According to MGGAC, Se3Te2 (Cc, No. 9) ((001) plane strained biaxially by +3.6%) has a directionally averaged hole effective mass (harmonic mean) of 0.963 m₀.
At the HSE06 hybrid DFT level, CaTiNb2O8 (I-4m2, No. 119) shows a heat of formation of -2.8 eV/atom.
At the DFT (PBEsol) level, Ni2CuGa (P4/mmm, No. 123) (with the lattice vectors of Ni2CuSn) shows a bulk modulus of 94 GPa.
According to vdW-DF2, rock-salt CsCl has a bulk modulus of 23 GPa. Experimentally, CsCl (cesium chloride, Pm-3m) has a bulk modulus of 18.27 GPa (single crystal, from stiffness constants).
According to r2SCAN meta-GGA, KAg2AsCl6 (R3, No. 146) (with the lattice vectors of KAg2SbCl6) (remark: doubtful: it relaxed to a cell whose proportions differ from the given one's by over 8%) has an electron effective mass of 1.26 m₀.
According to MS1, Al3Cu2Co2 (C2/m, No. 12) (remark: doubtful: it includes the strain energy of another functional's geometry) has a heat of formation of -0.2 eV/atom.
According to MVS, titanite-type CaGe2O5 (C2/c, No. 15) (pressurized to 8 GPa) has a directionally averaged hole effective mass (harmonic mean) of 2.613 m₀.
According to r2SCAN meta-GGA, Ta6PdPt (Pm-3, No. 200) (+1.6% [111] uniaxial strain) has a theoretical bandgap energy of 0.0 eV.
According to DFT-LDA, wurtzite CdS has a c33 of 115.4 GPa, a c44 of 14.85 GPa, an isotropic Poisson ratio (VRH) of 0.395, a longitudinal wave velocity of the polycrystalline aggregate of 4.420 km s⁻¹, a S-wave velocity of the polycrystalline material of 1.843 km s⁻¹ and an elastic Debye temperature θ_D of 216.2 K. In experiments on it, the C33 is 94.1 GPa (hexagonal, single crystal, 298 K), the C44 is 14.87 GPa (hexagonal, single crystal, 298 K), the Poisson's ratio is 0.38 (hexagonal, 293 K, polycrystal average from single-crystal data), the longitudinal speed of sound is 4.5 km/s (single crystal, 300 K, piezoelectrically active mode), the transverse speed of sound is 1800 m/s, or 1.8 km/s (hexagonal, class 6mm, piezoelectrically stiffened shear mode v4D) and the Debye temperature is 219 K (wurtzite, 0 K).
At the r2SCAN meta-GGA level, CaLa2HfO6 (R-3, No. 148) shows a median of the optical transition energies of 8.815 eV.
According to r2SCAN meta-GGA, Ni5GaP (P4/mmm) (-0.8% biaxial strain in the (100) plane) has a theoretical bandgap energy of 0.0 eV.
According to DFT (PBEsol), Zr3SiN (Cmcm, No. 63) has a V/N of 16 A^3/atom.
At the r²SCAN+SOC level, L10 FePt (P4/mmm) shows a theoretical bandgap energy of 0.0 eV.
According to MACE-MPA-0 (machine-learned potential), BaSr2Sc4O9 (R-3m) has a heat of formation of -3.4 eV/atom.
According to PBEsol0, TlLiZnS2 (I-4m2, No. 119) has a theoretical bandgap energy of 3.2 eV.
At the r²SCANh level, Lu2S2Te (P-3m1, No. 164) shows a theoretical bandgap energy of 2.4 eV.
At the r²SCAN+D3(BJ) level, C20H10N4S2 (P-1) (remark: without LO-TO splitting) shows a top zone-centre optical mode of 3320 cm-1.
According to r2SCAN meta-GGA, InSe (Pnnm, No. 58) (remark: doubtful: it relaxed to a cell whose proportions differ from the given one's by over 8%) has a theoretical bandgap energy of 1.3 eV. Experiment gives InSe (γ, R3m) a band gap of 1.25 eV (single crystal, 298 K, PL peak energy, exfoliated multilayer flake about 20 nm thick, photoluminescence).
According to PET-OMAD-S (machine-learned potential), Sn2Ge2Si3 (R3m, No. 160) has a V/N of 25 A^3/atom.
At the HSE06+D3 level, SeOH2 (Pca2_1, No. 29) (pressurized to 6 GPa) shows a theoretical bandgap energy of 3.0 eV.
At the optB88-vdW level, ordered WTe1.75S0.25 (Pm, No. 6) ((001) plane strained biaxially by -1.5%) shows a density of electronic states g(E) within roughly 0.4 eV on either side of the Fermi level of 0.256 states/eV per atom.
According to PET-OMat-S (machine-learned potential), Pt2NiCu5 (C2/m) has a heat of formation of 0.0 eV/atom.
According to HSE06 hybrid DFT, Mg2WO5 (Cmcm) has a theoretical min. direct gap of 4.207 eV and a median of the optical transition energies of 8.483 eV.
At the HSE06+D3 level, C12H8O2S (C2/c, No. 15) (pressurized to 1 GPa) shows a d_max from O to its first coordination shell of 1.434 Å and a volume strain ε_V of -6.899 %.
At the HSE06 hybrid DFT level, Na2AgTlF6 (R3, No. 146) shows a length of lattice vector a of 5.872 Å, a unit cell dimension c of 15.57 Å, a theoretical density of 5.059 g cm⁻³, a mean nearest-neighbour distance of 2.218 Å, a minimum first-shell distance around Tl of 2.155 Å and a d_max from Tl to its first coordination shell of 2.197 Å.
According to r²SCAN-L, Ta3Nb4Co6 (R-3m, No. 166) has a density of electronic states g(E) within roughly 0.4 eV on either side of the Fermi level of 1.039 states/eV per atom.
At the DFT (PBEsol) level, LiBi2NbO6 (R3) shows a theoretical density of 7.757 g cm⁻³, a mean nearest-neighbour distance of 2.055 Å, a length of lattice vector a of 5.664 Å, a unit cell dimension c of 14.19 Å and a ⟨d_NN⟩ (Bi site, 3-fold coordination) of 2.307 Å.
At the MS-B86bl level, Cu3Au-type Ni3Sn (+2.4% strain along [001], no Poisson relaxation) shows an average v_F of 1.455 10⁵ m/s, a strain energy of 5.372 meV per atom and an axial stress under uniaxial loading (tensile positive) of 6.182 GPa.
According to DFT (PBEsol), AgCo4MnSe8 (F-43m, No. 216) has a V/N of 18 A^3/atom.
At the vdW-DF2 level, Fe4Sb5O13 (P-1) (remark: not the ground state; doubtful: it includes the strain energy of another functional's geometry) shows a heat of formation of -1.4 eV/atom.
According to HSE06@PBE, KH2PO3Se (Cm, No. 8) (+1.2% [100]/[010] shear strain) has a theoretical bandgap energy of 5.1 eV.
At the r2SCAN meta-GGA level, Ge9Si2C (P3m1, No. 156) shows a V/N of 21 A^3/atom.